Computed values

AM05 predicts that the (11-20) surface plane of CuPt-type In$_{0.5}$Al$_{0.5}$P (t$_{film}$ = 8.0 Å) (remark: doubtful: it includes the strain energy of another functional's geometry) has a surface energy γ of 0.74 J/m².

MS2 gives the (010) surface of GaAl2As2P [Cm] (6.0 Å film) an ionization potential (IP) of 5.58 eV.